DFT results

At the PET-OMAD-S (machine-learned potential) level, TiHf8 (space group P6/mmm) shows a G_Hill of 42.16 GPa, an isotropic Young's modulus in the Voigt–Reuss–Hill (VRH) scheme of 111.3 GPa, an elastic stiffness coefficient c11 of 180.6 GPa, an elastic stiffness coefficient c12 of 94.11 GPa, an elastic stiffness coefficient c13 of 43.09 GPa and an elastic stiffness coefficient c33 of 206.8 GPa.
According to HSE03, ordered InP₀.₂As₀.₄Sb₀.₄ (100) (space group I4̄m2) (d_slab = 6.6 Å) has an electron affinity χ of 4.3 eV.
At the HSE06 hybrid DFT level, RaSr₂F₆ (100) (space group I4/mmm) (d_slab = 4.2 Å) shows an electron affinity χ of 0.9 eV.
At the r2SCAN+D3(BJ)-ATM level, V(Ga)⁰ (site 1 of 2) in ordered Ga₀.₄Al₀.₆N (space group R3m) (40-atom simulation cell) shows a total spin moment ms of the cell of 3 μB and a maximum local spin moment of 0.617 μB.
According to DFT-LDA, a film with its surfaces parallel to the (001) planes of La₃Ag₂Al₄ (≈8-Å-thick layer with the outermost Al substituted by In, indices in the ordered crystal's lattice basis) has a near-Fermi-level density of states (DOS, window half-width ≈ 0.2 eV) of 0.576 states/eV per atom.
At the r2SCAN meta-GGA level, Ti(W) (next to 12 V and 2 W) in V₁₃W₃ (space group Amm2) (1 out of 6) shows a near-Fermi-level density of states (DOS, window half-width ≈ 0.4 eV) of 1.411 states/eV per atom.
According to DFT (PBEsol), Se(S)⁰ (site 2 of 2) in a sheet of Sb₂SSeTe (20-atom simulation cell) has an electron affinity χ of 4.6 eV.
At the r2SCAN meta-GGA level, Ra₄TeSH₄ (space group Cmmm) shows a mean interatomic distance between sulfur and its 20 nearest neighbouring atoms of 4.025 Å.